hydroxylated monoclinic ZrO2(-111) facet bearing 4.5 bridging OH groups per square nanometer, reaction O-H* + Ru(EtCp)2 → O-Ru(EtCp)* + EtCpH (Ru(EtCp)2 = bis(ethylcyclopentadienyl)ruthenium) at a full inhibitor layer of butanal (bound by butanal + H* → C4H9O*; 3.0 per nm²), less one molecule per cell,, at a gas pressure of 10 Pa, in a 1.33 nm² simulation cell
functional: transition-state theory on optB88-vdW//r2SCAN+rVV10
remark: not checked against measurements; an unconfirmed saddle; with estimated vibrations
activation energy of the reaction from the adsorbed state, from the local Arrhenius slope at 250 °C: 2.22 eV
log10 k_fwd (k_fwd in s⁻¹, adsorbed reactant) at 250 °C: -8.9
log10 of the reactive sticking probability at 250 °C: -15.4

W(110) (clean surface), reaction Hf(NMe2)4 → C8H23HfN4* + H* (by C-H scission; Hf(NMe2)4 = tetrakis(dimethylamido)hafnium) at a full inhibitor layer of benzaldehyde (bound by benzaldehyde → C7H5O* + ½ H2; 2.0 per nm²), 1.48 nm² surface unit cell
functional: optB88-vdW//r2SCAN+rVV10
remark: not checked against measurements
saddle-point energy relative to the isolated reactants: -0.40 eV
E_TS − E_IS, with the adsorbed state as initial state (IS): 0.55 eV
change in transition-state energy on inhibition, inhibited minus uninhibited, most favourable site on each surface: 2.53 eV
ΔE_r for forming the adsorbed products from the non-interacting reactants: -1.35 eV